Computed values

crystal & system & functional & effective coordination number of N & mean bond length of N [Å] \\
\hline
layered hexagonal (held flat) GaN with Ca on 4.17% of the cation sites and Ta on 2.08% of the cation sites & stress-free, one quasi-random Ga45Ca2TaN48 cell & r2SCAN+rVV10 & 3.6 & 1.955 \\
AlN with dual cation substitution by Mg (16.7%) and Ta (8.33%) in the layered-hexagonal (h-BN-type) phase, layers held planar & Al$_{36}$Mg$_{8}$Ta$_{4}$N$_{48}$ SQS supercell, one configuration, coherent with wurtzite (0001) at +1% biaxial strain & r2SCAN+rVV10 & 3.9 & 1.891 \\